Calculated properties

compound & space group & system & functional & remark & result \\
\hline
Se & - & (001) film, about 11 Å thick, with Te for the outermost Se & r²SCAN+D3(BJ) & doubtful: the cells may differ in a second way, such as a distortion that only some of them made, so their differences needn't come from the stated change & work function 5.22 eV \\
Co1 In1 Ni1 Sb1 & Pmma, orthorhombic & neutral B$_{\mathrm{i}}$, 32-atom supercell & r2SCAN & doubtful & net spin moment of the cell 5.912 μB \\